First-principles data

molybdenum disilicide (MoSi2) in I4/mmm, No. 139, brittle cleavage along a (001) sheet of Ta solutes occupying Mo lattice sites, C11b structure, 2.44 Ta per nm² or 1 per 4 primitive cells of the plane, neutral cell, cut between atomic planes 1.33 Å apart, with Si outermost on both sides by r2SCAN (remark: not checked against measurements) → change in the rigid work of separation per Ta atom (from the pure crystal's) -0.07 eV, peak traction (in rigid separation) 34.8 GPa, relative change in the peak traction (from the pure crystal's) -1.5 %